Relaxed structures from a DFT study of the aqueous cleavage of the Si-H bond of Si(SiH3)3-H (a cluster model of silicon) by F⁻; 2 further explicit waters

They can include metastable forms and fragments. Learned potentials proposed many of the starting structures.

The reactants' complex (1 F, 14 H, 2 O and 4 Si atoms, charge -1, singlet), relaxed in B3LYP-D4 in a continuum of water:
21
pbc="F F F"
Si 1.189 1.399 1.71
Si -0.1 -0.549 1.545
Si 1.088 -2.218 0.412
Si -2.138 -0.114 0.483
H -0.381 -1.039 2.933
F 0.331 0.352 -1.023
O -0.216 -0.987 -3.144
O -0.061 2.762 -1.814
H 2.47 1.28 0.966
H 0.456 2.587 1.196
H 1.54 1.694 3.131
H 0.303 -2.774 -0.721
H 1.404 -3.363 1.317
H 2.384 -1.717 -0.115
H -3.282 -0.405 1.4
H -2.272 1.312 0.087
H -2.336 -0.968 -0.716
H -0.007 -0.486 -2.3
H -0.366 -1.898 -2.856
H 0.089 1.828 -1.479
H -0.096 3.305 -1.013

The products' complex (1 F, 14 H, 2 O and 4 Si atoms, charge -1, singlet), relaxed in B3LYP-D4 in a continuum of water:
21
pbc="F F F"
Si -0.843 -2.647 0.659
Si -0.038 -0.465 0.84
Si -1.594 1.157 0.191
Si 2.052 -0.153 -0.161
H 1.163 2.846 1.197
F -0.379 -0.836 -1.446
O -0.251 0.67 -3.519
O 0.177 -0.305 2.542
H -0.971 -3.321 1.988
H -2.196 -2.688 0.04
H 0.059 -3.505 -0.156
H -2.837 0.549 -0.36
H -1.045 2.074 -0.846
H -2.023 2.025 1.331
H 2.038 0.962 -1.145
H 3.118 0.181 0.834
H 2.519 -1.377 -0.87
H 1.194 2.609 1.92
H -0.358 1.573 -3.188
H -0.297 0.096 -2.697
H 0.51 0.553 2.845

An intermediate (1 F, 14 H, 2 O and 4 Si atoms, charge -1, singlet), relaxed in B3LYP-D4 in a continuum of water:
21
pbc="F F F"
Si 1.474 -1.603 0.391
Si 0.666 0.282 -0.738
Si -0.388 1.997 0.454
Si 1.048 0.529 -3.033
H 2.052 0.989 -0.463
F -1.019 -0.59 -1.079
O -1 -0.781 3.26
O -2.493 -1.25 0.989
H 1.991 -1.219 1.737
H 0.521 -2.73 0.601
H 2.642 -2.169 -0.35
H 0.048 3.331 -0.055
H 0.027 1.948 1.889
H -1.879 2.003 0.45
H 2.299 -0.187 -3.424
H 1.276 1.967 -3.364
H -0.022 0.045 -3.953
H -1.525 -0.915 2.434
H -0.483 0.02 3.094
H -3.27 -0.671 0.969
H -1.962 -0.997 0.19
